Calculated properties

crystal & symmetry & system & method & remark & result \\
\hline
interstitial N in a stack of amorphous Ta2O5 between TiN(001) electrodes with 5.2 more O per nm² & - & 0.8 Å from the electrode's outer plane at interface 1, 8.6×10¹³ per cm² & HSE & one site in one model; another form of the defect shifts it differently; only its sign was checked against measurements & shift in electron barrier height (positive if the EWF increases) 0.01 eV \\
diamond cubic Si & Fd-3m & As on Si's site next to interstitial Si, net spin 1 μB at charge +2 and 0 μB at charge +1, in a metastable form at charge +1 & HSE & one charge is never the lowest (negative U); it has rearranged away from the named sites; the pair isn't bound at some charges; such values missed their lab check & emission FWHM at 0 K for electron capture in charge state +2 0.12 eV \\